Calculated properties

Crystal  Symmetry  System  Functional  Remark  Result
hydroxylated w-ZnO(0001) with a bridging OH coverage of 5.6 nm⁻²  -  F atom (bonded to Si; one of 4 alike) of intact adsorbed SiF4, at a coverage of 0.92/nm²  r²SCAN ΔSCF on r²SCAN+rVV10 geometries  not checked against measurements; the slab has an unscreened polarization field; a bond of the surface opens  F 1s XPS chemical shift referenced to the F atom bonded to Si in the free SiF4 molecule -4.56 eV; initial-state contribution to the F 1s core-level shift relative to F bonded to Si in gas-phase SiF4 -3.19 eV; core-hole screening part of the F 1s CLS relative to F bonded to Si in an isolated SiF4 molecule -1.37 eV
wurtzite AlN  P63mc  Ca on Al's site next to Zr on Al's site, in its lowest form at each charge  HSE06  its two charges lie on unlike sites or axes; not checked against measurements  ε(1+/0) − Ev 0.62 eV; dε(+1/0)/dP, referenced to the VBM 3 meV/GPa; rate of change with pressure of EC − ET for the (+1/0) level 41 meV/GPa
Si vacancy with added 4 H near the interface of HfO2/SiO2 on Si(001)  -  interface 1 (SiO2 on the upper Si(001) face), 3.0 Å into the Si  HSE06  one site in one model; not checked against measurements  binding energy relative to 4 free H atoms (positive if bound), Fermi level at the CBM of Si 11.70 eV
gaseous AsCl2(hmds)⁻  -  doublet, anion of: (bis(trimethylsilyl)amino)dichloroarsine  ωB97X-D3(BJ)  -  As–Cl interatomic distance (central atom to ligand) 2.498 angstrom; As-N internuclear distance 1.838 angstrom; Cl-As-Cl bond angle 176 degrees; ∠Cl–As–N 92 degrees
MgO  -  Sn substitutional on Mg, charge +1, spin 1/2, about Oh symmetry, nucleus: Mg with 6 O at 2.09 to 2.11 Å, 5.96 Å from the atom with the most spin, mean of 12 alike  DD-PBE0 on HSE06 geometries  this charge is never the stable one; the isotropic part lacks core polarization  ²⁵Mg isotropic hyperfine coupling constant -0.48 MHz; anisotropic ²⁵Mg hyperfine coupling constant b (A∥ = a + 2b) -0.02 MHz
amorphous In-Ga-Zn oxide (In:Ga:Zn = 3:1:1)  -  O atom (bonded to 1 In, 1 Ga and 2 Zn; to 1 In, 1 Ga and 1 Zn without the defect; 3.34 Å from the defect) at interstitial H (charge -1; as a hydroxyl; nearest metals Ga at 2.6 Å, Ga at 2.7 Å, In at 2.7 Å, In at 2.8 Å and In at 3.2 Å)  HSE06 on r²SCAN geometries  such values missed their lab check; a learned potential made the glass; metals trap two of the electrons, and in HSE06 such forms are almost never as stable as charge +1  ¹⁷O C_Q 3.74 MHz
monoclinic ZrO2  -  Cl substitutional on O paired with interstitial H, charge -1, spin 1/2, on the O site with 3 Zr at a mean 2.09 Å, about C1 symmetry, nucleus: H with 2 Zr at 1.94 to 2.11 Å and 1 O at 2.20 Å, part of the defect, 3.52 Å from the atom with the most spin  r²SCAN on HSE06 geometries  -  ¹H isotropic hyperfine coupling constant 0.20 MHz; ¹H anisotropic hyperfine constant b (A∥ = a + 2b) 1.12 MHz; spin-up minus spin-down electron count in the atom's Voronoi cell 0.008 electrons
amorphous ternary oxide containing indium and gallium in a mole ratio of 3 to 1  -  In atom (bonded to 6 O; 3.09 Å from the defect) at interstitial H (charge -1; as H on metal; nearest metals In at 1.8 Å, In at 1.9 Å, In at 3.0 Å, In at 3.1 Å and In at 3.1 Å)  r²SCAN  such values missed their lab check, which had only other elements; a learned potential made the glass; usually not the lowest form at this charge  QCC C_Q for In-115 304 MHz; asymmetry ηQ of the quadrupole coupling tensor 0.15
initially bare (111) surface of Cu2O after replacing 7.3 O per nm² with 2 Cl each  -  1.24 nm² supercell  r²SCAN+rVV10  a rebuilt layer, which a real surface needn't reach  q_Cl from Bader charge analysis, averaged over added Cl with 3 Cu in the first coordination shell -0.53 e; ⟨d(Cl–Cu)⟩ for added Cl bonded to 3 Cu 2.274 angstrom
bare, unpassivated (0001) surface of the α polymorph of Al2O3  -  C atom (bonded to 3 H and O; one of 4 alike) of intact adsorbed Ti(OMe)4, at a coverage of 0.73/nm²  HSE06 ΔSCF on r²SCAN+rVV10 geometries  not checked against measurements  core-level C 1s binding-energy shift (relative to C bonded to 3 H and O in gaseous Ti(OMe)4) -0.22 eV
individual Os atom on the (111) surface of Pt  -  -  transition-state theory on PBEsol with r²SCAN+rVV10's prefactor  the same calculation in r2SCAN+rVV10 missed its lab check on barriers  Γ_hop per path in the easiest direction at 25 °C 880000 s⁻¹; Γ_hop per path in the easiest direction at 100 °C 1.8e+07 s⁻¹; Γ_hop per path in the easiest direction at 250 °C 5.7e+08 s⁻¹; Γ_hop per path in the easiest direction at 400 °C 3.9e+09 s⁻¹
4H-SiC  P63mc  Pt on Si's site, 4H polytype, charge 0, spin 1, on the hexagonal site of Si, about Cs symmetry, nucleus: C with 3 Si at 1.85 to 1.86 Å and 1 Pt at 2.09 Å, 2.09 Å from the atom with the most spin  DD-PBE0 on HSE06 geometries  the ground state is unsure  ¹³C Fermi contact term a 21.3 MHz; axial component b of the carbon-13 hyperfine tensor (A∥ = a + 2b) 10.2 MHz; spin-up minus spin-down electron count in the atom's Voronoi cell 0.252 electrons
HfZrO4  Pc  F substitutional on O paired with a W substitutional on Hf, polar orthorhombic phase, Hf and Zr in alternate (001) planes, charge 0, spin 3/2, on the O site with 2 Hf and 1 Zr at a mean 2.11 Å, about C1 symmetry, nucleus: Zr with 7 O at 2.04 to 2.29 Å, 3.42 Å from the atom with the most spin  r²SCAN on HSE06 geometries  hardly checked against measurements for such a metal; the isotropic part is numerically unsure by about 3 MHz; the isotropic part lacks core polarization; in a test radical the isotropic part was over 25% off the all-electron value  ⁹¹Zr isotropic hyperfine coupling constant -4.37 MHz
α-cristobalite SiO2(101) with 4.9 single silanols per nm²  -  band of the O-H stretch of hydrogen-bonded OH bonded to Si (one mode per cell) at the reacting site before the step O-HfCl3* + H2S → O-HfCl2(SH)* + HCl (earlier: HfCl4 binds at O-H and loses Cl as HCl), 1.6 nm² cell  r²SCAN+rVV10  -  d_avg of the bonds involved in the stretching mode 0.969 angstrom; longitudinal interatomic force constant (Cartesian IFC) of the bond 45.3 eV/Å²; hydrogen-bonded H···Cl separation 2.26 angstrom
individual Ga atom on the (111) surface of Au  -  -  transition-state theory on RPBE with r²SCAN+rVV10's prefactor  the same calculation in r2SCAN+rVV10 missed its lab check on barriers; only a scale, as the barrier is under 3 kT  Γ_hop per path in the easiest direction at 25 °C 2.2e+11 s⁻¹; Γ_hop per path in the easiest direction at 100 °C 3.3e+11 s⁻¹; Γ_hop per path in the easiest direction at 250 °C 5.3e+11 s⁻¹; Γ_hop per path in the easiest direction at 400 °C 7e+11 s⁻¹
reaction Hf(MeCp)2* + H* → Hf(MeCp)* + MeCpH* on Si-terminated HfSi(210) (axes b < c < a)  -  MeCpH: 1-methylcyclopentadiene  RPBE//rev-vdW-DF2  this method puts whole depositions too far uphill  ΔEr (each adsorbed species calculated separately) 0.16 eV
perfect crystal of C11b MoSi2  -  ideal tension perpendicular to (101), 0 K, in-plane lattice held, zero shear strain, minimum-size cell with no slip freedom  r²SCAN  -  mean lateral stress at the highest normal stress, tension positive 13.1 GPa
amorphous ternary oxide containing indium and gallium in a mole ratio of 1 to 5  -  O atom (bonded to 3 Ga; 3.34 Å from the defect) at an O vacancy with one H 2.9 Å away (charge -1; as H on metal; the missing O was bonded to 4 Ga; the metals nearest to the vacant site are Ga at 1.4 Å, Ga at 1.5 Å, Ga at 2.4 Å, Ga at 3.5 Å and Ga at 3.8 Å)  HSE06 on r²SCAN geometries  such values missed their lab check; a learned potential made the glass; metals trap two of the electrons, and in HSE06 such forms are almost never as stable as charge +1  ¹⁷O C_Q 6.92 MHz
tetragonal Nb4N3  I4/mmm  interstitial Sn  RPBE on r²SCAN geometries  not checked against measurements  heat of solution of Sn from bulk tin 7.29 eV
amorphous ternary oxide containing gallium and zinc in a mole ratio of 2 to 1  -  Zn atom (bonded to 4 O; 2.99 Å from the defect) at interstitial H (charge +1; as a hydroxyl; nearest metals Ga at 2.3 Å, Zn at 2.4 Å, Ga at 2.5 Å, Ga at 2.5 Å and Zn at 2.6 Å)  LAK on r²SCAN geometries  such values missed their lab check; a learned potential made the glass  ⁶⁷Zn quadrupole coupling constant (C_Q) -29.7 MHz
ZnO (P63mc) with P on 1.39% of the Zn sites (5.9×10²⁰ cm⁻³)  -  periodic array of neutral dopants, at the undoped r2SCAN lattice, site symmetry 3m, no spin-orbit coupling  r²SCAN  not checked against measurements  electron–dopant coupling strength (RMS matrix element × cell volume, Δk = 0.40 Å⁻¹, 0.54 eV from the CB edge) 140 eV Å³
(110) face of GaSb with no preadsorbed species  -  etch step *SbH2 + *SbH → *Sb + SbH3(g) (SbH3 forming from SbH2 and a neighbouring SbH; once the site has reacted with 3 HBr), cell area 1.58 nm²  r²SCAN+rVV10  not checked against measurements; other bonds change too; the initial surface may have a lower form  reaction energy to separated products 1.85 eV; reaction energy (to the separated products, at the best site found) 0.83 eV; reaction energy, products adsorbed (before desorption) 1.13 eV
amorphous In-Ga-Zn oxide (In:Ga:Zn = 2:3:1)  -  Ga atom (bonded to 4 O; 3.69 Å from the defect) at interstitial H (charge -1; as a hydroxyl; nearest metals Ga at 2.3 Å, In at 2.7 Å, In at 2.8 Å, In at 3.1 Å and Ga at 3.2 Å)  HSE06 on r²SCAN geometries  such values missed their lab check; a learned potential made the glass; it may ionize in a larger cell; metals trap two of the electrons, and in HSE06 such forms are almost never as stable as charge +1  NQCC C_Q for Ga-71 16.4 MHz
CF2C(O)CC(CF3)O/Rh(100)  -  -  rev-vdW-DF2  this method missed its lab check  ΔE_form (ref. H2O(g), CH4(g), HF(g), H2(g)) 8.28 eV
Si,C-codoped wurtzite AlN with 4.17% of the cation sites occupied by Si and 4.17% of the anion sites by C  -  σ = 0, Al46Si2C2N46 SQS (one configuration), lowest path found for P reversal of 48 f.u., no constraint on the path  HSE06 on r²SCAN+rVV10 geometries  -  calculated band gap (at the transition state) 4.7 eV
reaction Zr(CH3CH(CH2)CH3)CpCl2* → ZrCpCl2* + CH3CH(CH2)CH3* on Al-terminated D023-ZrAl3(110)  -  -  rev-vdW-DF2  the barrier may be too low, as DFT didn't follow the whole path  r(Zr···C) of the scissile bond in the transition structure 3.13 angstrom; TS imaginary mode frequency with a frozen slab (absolute value) 27 cm-1; Q_ads^TS (Bader, net) -1.20 e; ZPVE correction to the forward barrier height -0.01 eV
an extra Ag atom in organosilicate glass (SiCOH) with two methyl groups to three Si  -  charge +1, mean over cells  PBEsol on r²SCAN geometries  not checked against measurements; the glass is a bond-switching model  ΔE‡ for 10 Å migration from the lowest-energy site 0.69 eV
cubic InAl3P4  P-43m  Ge substitutional on Al, ordered alloy, chemical potentials referenced to the elemental phases  r²SCAN with HSE06 band edges  not checked against measurements  midgap formation energy 1.58 eV; favoured charge state with the Fermi energy at the middle of the band gap 1 e
I adsorbed on clean Ru(10-10), coverage 6.5 nm⁻²  -  removal of one surface atom as RuI3(g), 0.92 nm² supercell  r²SCAN+rVV10  not checked against measurements; an upper bound; its electronic state is in doubt; r2SCAN+rVV10's magnetism here may be an artefact  E_removal (easiest site found, any ligands from the surface) 9.36 eV
F-Si(110) surface with each top Si atom singly terminated  -  etch step (*Si)(*SiF)SiF2 + HCl(g) → (*Si)SiClF2 + *SiHF (HCl breaking the Si-Si chain bond; once the site has reacted with 1 F2), cell area 1.25 nm²  transition-state theory on HSE06-D3(BJ)//r²SCAN+rVV10  r2SCAN+rVV10 missed its lab check on barriers  log10 of the elementary-step rate per free surface site in s⁻¹ from the gas at p = 1 Torr and T = 25 °C -23.2; log10 of the elementary-step rate per free surface site in s⁻¹ from the gas at p = 1 Torr and T = 250 °C -12.1; log10 of the elementary-step rate per free surface site in s⁻¹ from the gas at p = 1 Torr and T = 600 °C -6.1; log10 of the rate constant in s⁻¹ for reaction from the adsorbed state at 25 °C -17.1; log10 of the rate constant in s⁻¹ for reaction from the adsorbed state at 250 °C -4.8
a shorted capacitor of polar (Pca21) Hf0.5Zr0.5O2 (001) between Ta-ended TaN(111) electrodes  -  8 cation planes thick, ordered alloy, rock-salt TaN strained to fit the film, abrupt single-domain model, polarization counted from cubic fluorite, with 1/2 O added for each outermost cation at its top interface  LDA on r²SCAN+rVV10 geometries  not checked against measurements; an electrode reconstructed; such voltages were far off in lab checks, mostly with the wrong sign  built-in bias from the top-minus-bottom electron barrier difference at zero electric displacement -0.39 V
beta-Si3N4  -  vanadium substitutional on Si, -1 charge state with 2 unpaired e⁻  r²SCAN + T-matrix  not checked against measurements; the defect's scattering is probably a little low; a charged defect's resonance can depend on the cell's size; leaves out scattering by the defect's spin or reorientation; this method makes the pure crystal's conductivity far too high  first (lowest) phonon-scattering resonance frequency, from phase shifts, whether sharp or broad 4.8 THz